Calculated properties

- Ru$_2$Al$_3$ (I4/mmm), -1% biaxial strain in the (001) plane: OFR2 density of electronic states g(E) within roughly 0.2 eV on either side of the Fermi level 0.271 states/eV per atom, total energy per atom referenced to zero strain 3.458 meV atom⁻¹, mean biaxial stress (tension positive) -3.921 GPa
- TaRh (Cmmm): DFT (r2SCAN) (remark: doubtful: the average over energy may be far from the value at the Fermi level itself, and can even change the other way) density of electronic states g(E) within roughly 0.2 eV on either side of the Fermi level 0.771 states/eV per atom